Simulation summary

When the orthorhombic RaNi2Zn(001) surface (Pmma) (nonmagnetic calculation) is calculated with DFT-r2SCAN, the γ_surf is 0.24 J m-2.
We ran r²SCAN+rVV10 on the hexagonal Hf2TaMn3(11-22) surface (P6_3/mmc) and found that its γ_surf is 2.50 J m-2.
When the (100) surface of spinel MnFe2O4 (Fd-3m) is calculated with r²SCAN+U+rVV10 (remark: may be polar), the γ_surf is 1.69 J m-2.
We ran DFT-r2SCAN on the (10-13) surface of Al4C2SeS (P3m1) and found that its γ_surf is 0.88 J m-2.
When the hexagonal Sc2SbTe(10-10) surface (P6_3/mmc) is calculated with r²SCAN+rVV10, the γ_surf is 0.88 J m-2.
When the tetragonal Zr15WO32(111) surface (I-42m) is calculated with DFT-r2SCAN, the γ_surf is 1.27 J m-2.
We ran r²SCAN+rVV10 on the tetragonal ordered CdTe0.25Se0.25S0.5(102) surface (I-42m) and found that its γ_surf is 0.46 J m-2.
We ran r²SCAN+rVV10 on the tetragonal Ti3Nb2(105) surface (I4/mmm) and found that its γ_surf is 2.05 J m-2.
We ran DFT-r2SCAN on the orthorhombic TaNb2B4(114) surface (Immm) and found that its γ_surf is 2.97 J m-2.
We ran DFT-r2SCAN on the hexagonal Y2PdAs2(10-13) surface (P6_3mc) and found that its γ_surf is 1.18 J m-2.
When the (10-1) surface of NiPdSb6 (C2/m) (no spin) is calculated with r²SCAN+rVV10, the γ_surf is 0.67 J m-2.
When the trigonal Ti6O2N(2-1-11) surface (P-31m) is calculated with DFT-r2SCAN, the γ_surf is 1.91 J m-2.